{"compound": "InGaAs2", "space_group": "Cm", "system": "+2.4% uniaxial strain along [100], other dimensions held", "method": "PBE", "E(ε) − E(0) [meV atom⁻¹]": 4.563, "uniaxial tensile stress (negative in compression) [GPa]": 2.319}
{"compound": "Hg4ZnSe5", "space_group": "R3m", "system": "-1% biaxial strain in the (0001) plane", "method": "Stillinger-Weber (force field)", "E(ε) − E(0) [meV atom⁻¹]": 1.652, "direction-averaged in-plane stress σip (positive for tension) [GPa]": -0.987}
{"compound": "Al2 S1 Se1", "space_group": "#31", "system": "ε = +1.6% along [100], all other strain components zero", "method": "LDA", "remark": "doubtful: it relaxed to a cell whose proportions differ from the given one's by over 8%", "E(ε) − E(0) [meV atom⁻¹]": 1.768, "uniaxial tensile stress (negative in compression) [GPa]": 1.485}
{"compound": "Mg1 S5 Zn4", "space_group": "#160", "system": "biaxial ε∥ = -1.5%, (0001) plane", "method": "r2SCAN", "E(ε) − E(0) [meV atom⁻¹]": 4.267, "direction-averaged in-plane stress σip (positive for tension) [GPa]": -2.306}
{"compound": "Ca1 Cd1 Cl4", "system": "nanosheet, uniaxial ΔL/L0 = +1.5% along the in-plane direction orthogonal to a shortest lattice vector", "method": "PBE", "E(ε) − E(0) [meV atom⁻¹]": 0.401, "in-plane uniaxial stress (+ tensile, − compressive) [N/m]": 0.330}
{"compound": "Bi1 Sb1 Se1 Te2", "space_group": "#160", "system": "biaxial ε∥ = +1.2%, (0001) plane", "method": "PBE+D3(BJ)", "E(ε) − E(0) [meV atom⁻¹]": 1.965, "direction-averaged in-plane stress σip (positive for tension) [GPa]": 0.849}
{"compound": "Sr2ZrSnO6", "space_group": "I4/m", "system": "-0.75% biaxial strain in the (001) plane", "method": "rigid-ion Morse (force field)", "E(ε) − E(0) [meV atom⁻¹]": 1.463, "direction-averaged in-plane stress σip (positive for tension) [GPa]": -2.295}
{"compound": "Al1 As1 Ga1 N1", "space_group": "#25", "system": "applied [001]–[100] shear of +5.4%", "method": "PET-MAD-S 1.6 (machine-learned potential)", "E(ε) − E(0) [meV atom⁻¹]": 11.58, "τ_shear [GPa]": 4.282}
{"compound": "Al7 In1 N8", "space_group": "#123", "system": "biaxial ε∥ = +2%, (001) plane", "method": "PET-MAD-S 1.6 (machine-learned potential)", "E(ε) − E(0) [meV atom⁻¹]": 8.844, "direction-averaged in-plane stress σip (positive for tension) [GPa]": 7.689}
{"compound": "Cu7 In1 O4", "space_group": "#10", "system": "-1.5% uniaxial deformation along [001]", "method": "SevenNet-0+D3(BJ) (machine-learned potential)", "remark": "doubtful: it relaxed to a cell whose proportions differ from the given one's by over 8%", "E(ε) − E(0) [meV atom⁻¹]": 0.611, "uniaxial tensile stress (negative in compression) [GPa]": -0.963}
{"compound": "Cd2 O6 Sn1 Ti1", "space_group": "#146", "system": "+2% (0001) biaxial strain, out-of-plane dimension fixed", "method": "r2SCAN", "E(ε) − E(0) [meV atom⁻¹]": 12.70, "direction-averaged in-plane stress σip (positive for tension) [GPa]": 8.027}
{"compound": "Ag1 Au1 Ba2 Bi2", "space_group": "#187", "system": "-2% uniaxial deformation along [0001]", "method": "LDA", "E(ε) − E(0) [meV atom⁻¹]": 1.842, "uniaxial tensile stress (negative in compression) [GPa]": -0.854}